Simulation summary

| compound | theory | remark | result |
|---|---|---|---|
| amorphous Ge19In11Se70 | r²SCAN | a learned potential made the glass | ε_s 11.117 |
| amorphous Si20Te70.4Se9.6 (at.%) | HSE | a learned potential made the glass | calculated E_g excluding tail states 1.680 eV |